Calculated properties

a Ti2RuCoSi2(100) slab [Pmn2_1, no. 31] (7.6 Å thick film) was studied in DFT-HSE06, where its DOS within ~0.2 eV of E_F equals 0.446 states/eV per atom.
Within MS-PBEl, an In3AlP4(11-20) slab [R-3m, no. 166] (9.5 Å thick film) is found to have a DOS within ~0.2 eV of E_F of 0.268 states/eV per atom.
Ag3Sn4 [C2/m] was studied in r2SCAN+SOC, where its DOS within ~0.2 eV of E_F equals 0.367 states/eV per atom.
Within DFT-r2SCAN, a Mg4YAg(001) slab [Pmma, no. 51] (7.6 Å thick film) is found to have a DOS within ~0.2 eV of E_F of 0.835 states/eV per atom.
Within r2SCAN+SOC, MgSc4AgZn2 [R-3m, no. 166] is found to have a DOS within ~0.2 eV of E_F of 0.720 states/eV per atom.
The (100) surface of Pd4Au4Ag [I4/mmm] (16.9 Å film) was studied in rev-vdW-DF2, where its DOS within ~0.2 eV of E_F equals 0.774 states/eV per atom.
Within DFT-r2SCAN, the (10-10) surface of NbAu2 [P6/mmm] (12.0 Å film) is found to have a DOS within ~0.2 eV of E_F of 0.798 states/eV per atom.
A slab model of the (11-20) surface of BaAuGa2 (~9 Å thick, indexed on the ordered crystal's axes, outermost Ga replaced by In) was studied in DFT-r2SCAN, where its DOS within ~0.2 eV of E_F equals 0.549 states/eV per atom.
an Y2Pt4InAl(10-10) slab [P-3m1, no. 164] (7.7 Å thick film) was studied in DFT-HSE06 (remark: doubtful), where its DOS within ~0.2 eV of E_F equals 0.381 states/eV per atom.
Within DFT-HSE06, a MnIr2Al3(101) slab [P4/mmm, no. 123] (11.2 Å thick film) is found to have a DOS within ~0.2 eV of E_F of 0.259 states/eV per atom, a near-E_F spin polarization of -20.76 % and a highest spin moment of any atom of 4.141 μB.
a CaAg2GeSi(100) slab [I4mm, no. 107] (4.3 Å thick film) was studied in DFT (LDA), where its DOS within ~0.2 eV of E_F equals 0.565 states/eV per atom.
YMnFeGe2 [I-4m2, no. 119] was studied in DFT-HSE06, where its DOS within ~0.2 eV of E_F equals 0.229 states/eV per atom, its near-E_F spin polarization equals -25.51 % and its highest spin moment of any atom equals 3.932 μB.
Within DFT-HSE06, a slab model of the (100) surface of CaZn2GaAl (film thickness ca. 10 Å, Miller indices {100} in the underlying tetragonal lattice, In substitution at the outermost Al positions) (remark: doubtful) is found to have a DOS within ~0.2 eV of E_F of 0.318 states/eV per atom.
a ScAsTe(100) slab [P4/nmm, no. 129] (7.8 Å thick film) was studied in DFT-HSE06, where its DOS within ~0.2 eV of E_F equals 0.054 states/eV per atom.
The (001) surface of NbMo2 [I4/mmm] (19.1 Å film) was studied in DFT-HSE06, where its DOS within ~0.2 eV of E_F equals 0.795 states/eV per atom.
A (110) film of Ba4Mg5Y (about 12 Å thick (on the ordered crystal's own axes), with La for the outermost Ba) was studied in DFT-PBEsol, where its DOS within ~0.2 eV of E_F equals 1.200 states/eV per atom.
The (101) surface of Ir2AuSi2 [I4/mmm] (6.9 Å film) was studied in DFT-PBEsol, where its DOS within ~0.2 eV of E_F equals 0.414 states/eV per atom.
VAu3 [P4/nmm] was studied in DFT-r2SCAN, where its DOS within ~0.2 eV of E_F equals 0.660 states/eV per atom.
The (010) surface of Y2Rh2Zn [C2/c] (5.3 Å film) was studied in r2SCAN+SOC, where its DOS within ~0.2 eV of E_F equals 0.610 states/eV per atom.
The (100) surface of MnFeAl [P4/nmm] (7.0 Å film) was studied in rev-vdW-DF2, where its DOS within ~0.2 eV of E_F equals 0.925 states/eV per atom, its near-E_F spin polarization equals -1.12 % and its highest spin moment of any atom equals 3.142 μB.
Within SOGGA, a two-dimensional crystal of W2Se3Te [Pm, no. 6] (layer count 2) is found to have a DOS within ~0.2 eV of E_F of 0.162 states/eV per atom.
Within DFT-PBEsol, a MgScPtAu(110) slab [F-43m, no. 216] (11.5 Å thick film) is found to have a DOS within ~0.2 eV of E_F of 0.609 states/eV per atom.
Within DFT-HSE06, a MgLaSi2(110) slab [I4_1/amd, no. 141] (6.0 Å thick film) is found to have a DOS within ~0.2 eV of E_F of 0.424 states/eV per atom.
Within DFT-HSE06, the (110) surface of LaNiAu2 [Cmcm] (11.5 Å film) is found to have a DOS within ~0.2 eV of E_F of 0.419 states/eV per atom.
a MnFeAs(10-10) slab [P-62m, no. 189] (21.4 Å thick film) was studied in r2SCAN+rVV10, where its DOS within ~0.2 eV of E_F equals 0.369 states/eV per atom, its near-E_F spin polarization equals 33.43 % and its highest spin moment of any atom equals 3.753 μB.
Within DFT (LDA), a CoCu2Al4(110) slab [C2/m, no. 12] (7.9 Å thick film) is found to have a DOS within ~0.2 eV of E_F of 0.534 states/eV per atom.
Within HISS, a VAu(100) slab [P2_1/m, no. 11] (8.2 Å thick film) is found to have a DOS within ~0.2 eV of E_F of 0.431 states/eV per atom.
Within DFT-PBEsol, a Ta2Rh2In(101) slab [I4/mmm, no. 139] (9.3 Å thick film) is found to have a DOS within ~0.2 eV of E_F of 0.909 states/eV per atom.
A slab model of the (110) surface of TiRu2Ge (ca. 8 Å thick, outermost germanium exchanged for lead) was studied in WC, where its DOS within ~0.2 eV of E_F equals 0.627 states/eV per atom.
Within DFT-PBEsol, Sr2AgZn [P4/mmm, no. 123] is found to have a DOS within ~0.2 eV of E_F of 0.796 states/eV per atom, a ⟨v_F⟩ of 4.943 10⁵ m/s, a G_Hill of 18.54 GPa, a Hill-averaged Young's modulus of 46.41 GPa, an elastic stiffness constant C11 of 51.96 GPa and an elastic stiffness constant C12 of 21.16 GPa.
Within rev-vdW-DF2, an AgCuAl3(110) slab [I4mm, no. 107] (11.9 Å thick film) (remark: doubtful) is found to have a DOS within ~0.2 eV of E_F of 0.493 states/eV per atom.
The (001) surface of V4AgS8 [I-4m2] (9.6 Å film) was studied in r2SCAN+D3(BJ), where its DOS within ~0.2 eV of E_F equals 0.449 states/eV per atom, its near-E_F spin polarization equals 73.34 % and its highest spin moment of any atom equals 1.516 μB.